Simulation summary

Task: estimate the DFT-r2SCAN result for Ga14 Sn1 Zn1 (P4/mmm).
Answer: CIELAB lightness L* 97, a* (CIELAB colour) 0.00, CIELAB b* 0.00 and chroma C* 0.00

Q: What does DFT-r2SCAN give for Li8HfO6 (R-3)?
A: The VB1–VB2 splitting is 0.00 eV.

Task: estimate the DFT-r2SCAN result for Co6 Nb3 Si2 (Im$\bar{3}$m).
Answer: distance between the nearest cobalt and silicon atoms 2.32 Å and distance between the nearest niobium and cobalt atoms 2.58 Å

Task: estimate the r2SCAN+rVV10 shifted to the HSE06 gap result for As1 Au1 Cs1 Rb1 (Ama2).
Answer: refractive index for 589 nm light polarised parallel to the a-axis 3.59, refractive index along the b axis at 589 nm 3.52 and refractive index for 589 nm light polarised parallel to the c-axis 2.57

Q: What does r2SCAN+rVV10 give for C14H13CoNO7 (P-1)?
A: The Bader partial charge averaged over N sites is -1.29 e, the Bader partial charge averaged over H sites is 0.25 e, the Bader partial charge averaged over Co sites is 1.47 e, the Bader partial charge averaged over C sites is 0.38 e and the Bader partial charge averaged over O sites is -1.26 e.

Q: What does DFT-r2SCAN give for CaMg2(PO4)2 (P-3)?
A: The elastic modulus c$_{11}$ is 143 GPa, the elastic modulus c$_{12}$ is 63.6 GPa, the elastic modulus c$_{13}$ is 66.8 GPa, the elastic modulus c$_{33}$ is 131 GPa, the elastic modulus c$_{44}$ is 28.4 GPa and the elastic modulus c$_{14}$ is 8.3 GPa.

Task: estimate the DFT-r2SCAN result for Au3 In4 Sr1 (P4/mmm).
Answer: optical reflectivity R at 450 nm 62 %, optical reflectivity R at 550 nm 65 %, optical reflectivity R at 633 nm 63 % and optical reflectivity R at 650 nm 63 %

Q: What does DFT-r2SCAN give for Cs3LiF4 (C2/m)?
A: The hole mass along the b-axis is 4.1 mₑ, the effective hole mass along a direction 9° from the a axis is 16 mₑ and the effective mass of holes at 9° to the ab-plane normal is 23 mₑ.

Q: What does DFT-r2SCAN give for Mg2Cu9In (R-3m)?
A: The bulk modulus K is 114 GPa.

Task: estimate the DFT-r2SCAN result for Rh4 Sc5 Si6 (Immm).
Answer: modulus of elasticity in shear 72.1 GPa, E 185 GPa, Poisson's ratio 0.28, crystal density 5.45 g cm⁻³, incompressibility K 139 GPa and universal anisotropy 0.11

Q: What does r2SCAN+rVV10 give for Pd1 Te4 (Pmna)?
A: The Pd-4d N(E$_{F}$) per eV per Pd atom is 0.23, the Te-5s N(E$_{F}$) per eV per Te atom is 0.019 and the Te-5p N(E$_{F}$) per eV per Te atom is 0.38.

Task: estimate the r2SCAN+rVV10 result for KPdHCl6 (P-1).
Answer: energy above hull (E$_{hull}$) 50 meV per atom, E$_{coh}$ per atom 2.71 eV atom⁻¹ and crystal density 2.94 g cm⁻³